{"formula": "bare TiN(100)", "case": "reaction [C2H5S]* + Ru(EtCp)2 → EtCp* + [C2H5S]Ru(EtCp) (Ru(EtCp)2 = bis(ethylcyclopentadienyl)ruthenium) at a full inhibitor layer of diethyl disulfide (bound by Et2S2 → 2 C2H5S*; 2.8 per nm²), less one molecule per cell,, 1.78 nm² cell", "xc": "rev-vdW-DF2//r2SCAN+rVV10", "remark": "not checked against measurements; from a constrained structure, not a true saddle; the constraint may raise the top", "apparent activation energy relative to the separated reactants [eV]": 2.02, "activation barrier relative to the adsorbed state [eV]": 2.71}